- half-Heusler MgNiBi [F-43m], at 3 GPa: GGA-PBEsol calculated E_g 0.0 eV
- monoclinic MgSnZn2O4 [Cm, no. 8], +1.5% uniaxial strain along [001]: HSE06@PBE calculated E_g 2.0 eV
- monoclinic In3Ga2AlP6 [Cm, no. 8]: r2SCAN+D3(BJ) calculated E_g 1.4 eV
- rhombohedral PbSnGe2 [R3m, no. 160]: SCAN calculated E_g 0.0 eV
- orthorhombic Ta3CN2 [Imm2, no. 44]: DFT-LDA calculated E_g 0.0 eV
- rhombohedral ZrSi4C5 [R3m, no. 160], on the lattice of GeSi4C5: GFN1-xTB (tight binding) calculated E_g 1.0 eV
- trigonal EuZn2PAs [P3m1, no. 156], +1.2% shear strain between [11-20] and [1-100]: GGA-PBE calculated E_g 0.0 eV
- orthorhombic HfTiSi2O8 [Pmmm, no. 47]: HSE calculated E_g 3.1 eV